{"formula": "NaCrO2", "sg": "#12", "xc": "DFT (PBE)", "highest spin moment of any atom [μ_B]": 2.733}
{"formula": "Li2AuAgZn2", "sg": "#187", "xc": "DFT (PBEsol)", "calculated band gap Eg [eV]": 0.0}
{"formula": "LaAgSe2", "sg": "P212121", "xc": "PET-OMat-S+D3(BJ) (machine-learned potential)", "formation energy [eV per atom]": -1.3}
{"formula": "GaAl5P5Sb", "sg": "#8", "xc": "SCAN", "calculated smallest valence-to-conduction band gap at the same k-point [eV]": 1.179}